PdCo2NiO4 (P2/m), -2.25% biaxial strain parallel to (100)
functional: optB88-vdW
remark: doubtful
electronic DOS in a window of about ±0.2 eV centered on the Fermi energy: 0.218 states/eV per atom